Calculated properties

clean Si(111)-2×2 with adatoms, band of the bend of SiH bonded to four Si (2 modes per cell) at the reacting site after the step PH3(g) → PH2* + H* (at an adatom and the nearest rest atom (bare Si and bare Si)), in-plane cell area of 1.5 nm² by PBEsol (remark: not checked against measurements; the product may have lower forms; rough, from few k-points) => infrared intensity per cell, sum of the two in-plane polarizations 630 km/mol
Q³ α-cristobalite SiO₂(101) surface (4.9 SiOH nm⁻²), band of the bend of CH bonded to two C (the 5th highest in wavenumber of 7 such; one mode per cell) at the reacting site after the step O-H* + SiPh(OMe)3 → O-SiPh(OMe)2* + MeOH, in-plane cell area of 1.6 nm² by rev-vdW-DF2 (remark: not checked against measurements; the product may have lower forms) => out-of-plane IR intensity per cell 0.0 km/mol
β-Si₃N₄(0001) covered with NH₂ (6.0 nm⁻²) and NH (6.0 nm⁻²), band of the symmetric C-H stretch of CH3 bonded to Si (3 modes per cell) at the reacting site after the step N-H* + SiMe3Cl → N-SiMe3* + HCl, in-plane cell area of 1.5 nm² by r2SCAN+rVV10 (remark: not checked against measurements; the product may have lower forms) => out-of-plane IR intensity per cell 3.8 km/mol